{"compound": "Pd3Ni3GeSi2", "space_group": "No. 174", "method": "PBEsol", "intrinsic resistivity at 300 K [μΩ-cm]": 18}
{"compound": "CuAsS", "space_group": "Pmn21", "system": "on the lattice of NiAsS", "method": "PBEsol", "intrinsic resistivity at 300 K [μΩ-cm]": 38}
{"compound": "BaCuZnIn", "space_group": "No. 160", "method": "PBEsol", "intrinsic resistivity at 300 K [μΩ-cm]": 35}
{"compound": "Ti2MoB2", "space_group": "P4/mbm", "method": "r2SCAN", "intrinsic resistivity at 300 K [μΩ-cm]": 13}
{"compound": "TaZnPtNi", "space_group": "No. 119", "method": "r2SCAN", "intrinsic resistivity at 300 K [μΩ-cm]": 43}
{"compound": "Zn3Ag", "space_group": "No. 65", "method": "PBEsol", "intrinsic resistivity at 300 K [μΩ-cm]": 6}
{"compound": "TaW2Ti2", "space_group": "I4/mmm", "method": "r2SCAN", "intrinsic resistivity at 300 K [μΩ-cm]": 53}
{"compound": "Ca2RuNi2", "space_group": "No. 71", "method": "PBEsol", "intrinsic resistivity at 300 K [μΩ-cm]": 21}